DFT results

We ran r²SCAN on the (101) surface plane of tetragonal intermetallic Pt4AgCu5 [P4/mmm, no. 123] (8.1 Å film) and found that its γ_surf is 1.87 J/m^2. When LaAl [Cmcm] is calculated with HSE06, the formation energy is -0.50 eV/atom. When the (010) surface plane of monoclinic palladium nickel telluride (Pd2NiTe6) [C2/m, no. 12] (4.0 Å film) is calculated with GGA-PBEsol, the calculated energy gap is 0.00 eV. We ran BEEF-vdW on Ga6Al2N5P3 [Cm] and found that its DOS within ~0.4 eV of EF is 0.034 states/eV per atom. We ran HSE06 on the W_Sb defect in rhombohedral Y8Sb3Te4S [R-3m, no. 166] (1 in 6) and found that its DOS within ~0.4 eV of EF is 0.361 states/eV per atom. When the (110) surface plane of tetragonal tungsten chromium boride (WCrB2) [I4_1md, no. 109] (6.4 Å film) is calculated with HSE06, the calculated energy gap is 0.00 eV. We ran GGA-PBEsol on tetragonal intermetallic ZrPdAg [I4mm, no. 107] (remark: without LO-TO splitting) and found that its maximum zone-center phonon frequency (no LO-TO splitting) is 201 cm⁻¹. When the (110) surface plane of B2 ScZn [Pm-3m, no. 221] (9.3 Å film) is calculated with HSE06, the work function is 3.91 eV. When monoclinic Rb2SrZn2SeS3 [Cm, no. 8] is calculated with HSE06 (remark: doubtful: it includes the strain energy of another functional's geometry), the energy of mixing ΔE_mix (reference states: Rb2SrZn2S4 and Rb2SrZn2Se4, both in space group C2/m) is -2.341 meV/atom. We ran HSE06 on the V_Hf^0 defect in tetragonal hafnium niobium oxide (HfNbO4) [P-42_1m, no. 113] (24-atom cell, from the pure elements) (remark: doubtful: it includes the strain energy of another functional's geometry) and found that its defect formation enthalpy ΔHf is 2.24 eV. When the P_S defect (site 3 of 3) in a sheet of Pt2S3Se (1 in 18) is calculated with HSE06 (remark: doubtful: it includes the strain energy of another functional's geometry), the substitutional energy is 1.31 eV. As measured, WO3 (phase not stated) has a band gap of 2.8 eV (orthorhombic). When tetragonal WO3 [P4/ncc, no. 130] is calculated with r²SCAN+SOC, the calculated largest spacing between adjacent energy levels near the Fermi level is 1.498 eV and the calculated occupied-unoccupied gap is 1.498 eV. Experiment gives bulk ZnGeN2 (orthorhombic, Pna21) a band gap of 3.3 eV (direct). We ran HSE06 on the (11-20) surface plane of rhombohedral ZnGeN2 [R3m, no. 160] (4.8 Å film) and found that its calculated energy gap is 1.60 eV. When a neutral Ga vacancy in In3Ga3WO12 [R3] (38-atom cell) is calculated with HSE06, the calculated largest spacing between adjacent energy levels near the Fermi level is 2.064 eV, the calculated occupied-unoccupied gap is 2.064 eV, the net spin magnetic moment per cell is 3 μ_B and the largest local spin magnetic moment μ_spin is 1.011 μ_B. When the La_Zr defect in C15 ZrCo2 (1 in 8) is calculated with r²SCAN, the substitutional energy is 1.51 eV. We ran vdW-DF on orthorhombic cesium magnesium tin silicide (Cs4Mg2SnSi) [Amm2, no. 38] (remark: doubtful: the gap is so narrow that the bands may be inverted) and found that its hole conductivity effective mass (directional harmonic mean) is 0.861 m_0. We ran r²SCAN on the N_C defect in hexagonal Nb4InC2Se [P-6m2, no. 187] (25% N) and found that its DOS within ~0.4 eV of EF is 0.458 states/eV per atom. When the (101) surface plane of tetragonal intermetallic MgSc4Al5 [P4/mmm, no. 123] (9.3 Å film) is calculated with HSE06, the work function is 3.66 eV. When the Nb_Ti defect (site 1 of 8) in monoclinic intermetallic Ti2Ta [P2_1/m, no. 11] (1 in 32) is calculated with r²SCAN, the substitutional energy is -0.03 eV. We ran N12-SX on the Te_S defect (2-fold site) in monoclinic rubidium iron sulfide (RbFeS2) [C2/m, no. 12] (1 in 20) and found that its calculated largest spacing between adjacent energy levels near the Fermi level is 1.829 eV, its calculated occupied-unoccupied gap is 1.829 eV, its net spin magnetic moment per cell is 0.000 μ_B and its largest local spin magnetic moment μ_spin is 3.085 μ_B. We ran BEEF-vdW on tetragonal intermetallic CaMgIn [P4/nmm, no. 129] and found that its lowest zone-centre optic mode frequency (negative when imaginary) is 69.48 cm⁻¹. When the Sc_Ru^0 defect in tetragonal intermetallic Sc3RuAl2 [P4/mmm, no. 123] (24-atom cell) is calculated with r²SCAN+SOC, the DOS within ~0.4 eV of EF is 0.490 states/eV per atom. We ran GGA-PBEsol on the (001) surface plane of monoclinic NiCo2Se4 (10.5 Å film) and found that its DOS within ~0.2 eV of EF is 0.945 states/eV per atom. We ran GGA-PBEsol on the Ti_Ta defect in tetragonal intermetallic MgTaNi2 [P4/mmm, no. 123] (1 in 8) and found that its substitutional energy is -0.62 eV. When tetragonal intermetallic NbW3Mo2 [P4/mmm, no. 123] is calculated with GGA-PBEsol, the lowest zone-centre optic mode frequency (negative when imaginary) is 96.54 cm⁻¹. We ran HSE12s on rhombohedral intermetallic TaMo7 [R-3m, no. 166] and found that its DOS within ~0.2 eV of EF is 0.396 states/eV per atom. As measured, undoped Zr3N4 (cubic (c-Zr3N4), I-43d) has a band gap of 1.6 eV. We ran r²SCAN+D3(BJ)-ATM on the P_N defect (3-fold site) in rhombohedral zirconium nitride (Zr3N4) [R-3m, no. 166] (1 in 28) and found that its calculated largest spacing between adjacent energy levels near the Fermi level is 1.341 eV and its calculated occupied-unoccupied gap is 1.341 eV. We ran LDA on the V_Se^0 defect (site 2 of 3) in monoclinic TaMo2S3Se3 [Cm, no. 8] (27-atom cell) and found that its DOS within ~0.4 eV of EF is 0.419 states/eV per atom. When the P_Se defect in cubic platinum bismuth selenide (Pt3Bi2Se2) [I2_13, no. 199] (1 in 8) is calculated with TM (remark: doubtful: it includes the strain energy of another functional's geometry), the substitutional energy is 0.41 eV. We ran HSE06 on the (100) surface plane of orthorhombic intermetallic TiBi2 [Fddd, no. 70] (5.7 Å film) (remark: doubtful: it includes the strain energy of another functional's geometry) and found that its γ_surf is 0.57 J/m^2. When undoped Cu2ZnGeS4 (stannite, I-42m) is measured, the band gap is 2.25 eV (300 K, direct). When Cd substituting for Ge in stannite Cu2ZnGeS4 [I-42m] (1 in 4) is calculated with GGA-PBEsol (remark: doubtful: the moment doesn't fit the electron count, so bands are partly filled on this k-mesh), the calculated largest spacing between adjacent energy levels near the Fermi level is 0.297 eV and the calculated occupied-unoccupied gap is 0.000 eV. When the Ca_Mo defect in Cr3Si-type Mo3Si (1 in 24) is calculated with r²SCAN, the a is 4.907 angstrom, the average bond length at the dopant site (14 nearest neighbors) is 2.888 angstrom and the atomic volume change ΔΩ/Ω0 is 1.376 %.